Formula & Symmetry & System & Functional & Remark & Result \\
\hline
CaPt2As & I-42d & - & BEEF-vdW & doubtful: it includes the strain energy of another functional's geometry & formation enthalpy -0.54 eV atom⁻¹ \\
KSmSe₂ & R3̄m, no. 166 & - & hybrid DFT (HSE06) & - & magnetization M 1.25 μ_B/atom \\
CoCuAs & P4/nmm, no. 129 & - & DFT (PBEsol) & - & formation enthalpy -0.15 eV atom⁻¹ \\
HfRhPtZn & I4̄m2, no. 119 & - & PBEsol+DMFT & - & largest paramagnetic-state d-shell local moment at long times 0.043 μB; max. instantaneous d moment 1.158 μB; quasiparticle mass enhancement factor m*/m_b 1.024 \\
Zr₃NbAl₂C₂ & P3̄m1, no. 164 & - & PBEsol+DMFT & - & largest paramagnetic-state d-shell local moment at long times 0.081 μB; max. instantaneous d moment 1.700 μB; quasiparticle mass enhancement factor m*/m_b 1.021 \\
Cd₂Zn₅Te₇ & R3m, no. 160 & under biaxial strain of +1% in the (0001) plane & DFT (r2SCAN) & - & perpendicular strain ε_⊥ along the (0001) normal -0.614 % \\
B2 CoFe & - & - & DFT (r2SCAN) & - & formation enthalpy -0.24 eV atom⁻¹ \\
Fe7Pt & P4/mmm & - & EAM (force field) & - & polycrystalline shear modulus in the Voigt-Reuss-Hill approximation 88.92 GPa; Young's modulus (Voigt–Reuss–Hill average) 233.0 GPa; elastic tensor component C11 354.2 GPa; elastic tensor component C12 93.70 GPa; elastic tensor component C13 169.4 GPa; elastic tensor component C33 267.2 GPa \\
FePb₂TaO₆ & I4/m, no. 87 & - & MACE-MPA-0 (machine-learned potential) & not the ground state & volume 13.3 Å³ per atom \\
Cr2Nb2C3 & C2/m & - & DFT (PBEsol) & - & average DOS within approximately ±0.2 eV of the Fermi level 0.519 states/eV per atom \\
Ta₃C₄ & Immm, no. 71 & - & DFT (r2SCAN) & doubtful: the cell's symmetry or starting geometry may have kept it from a lower structure & formation enthalpy 0.29 eV atom⁻¹ \\
carbon tetrafluoride phase II & - & - & r²SCAN+D3(BJ) & doubtful & hole effective mass (harmonic mean over directions) 8.226 mₑ \\
Cu₂CoI₄ & Fmm2, no. 42 & - & DFT (r2SCAN) & - & computed E_gap 0.87 eV \\
C₁₀H₁₂Br₂CuN₄O₂ & P1̄, no. 2 & pressurized to 4 GPa & r²SCAN+D3(BJ) & without LO-TO splitting & top zone-centre optical mode 3249 cm-1 \\
Y₂TeS & P6₃/mmc, no. 194 & - & PET-MAD-S 1.6 (machine-learned potential) & - & elastic tensor component C44 60.33 GPa; Poisson's ratio (Hill) 0.248; v_L (polycrystal) 4.775 km/s; aggregate shear-wave velocity V_S 2.764 km/s; θ_D from elastic constants 312.6 K \\
PtTi & P2₁3, no. 198 & - & PBEsol+DMFT & - & largest paramagnetic-state d-shell local moment at long times 0.243 μB; max. instantaneous d moment 1.612 μB; quasiparticle mass enhancement factor m*/m_b 1.201 \\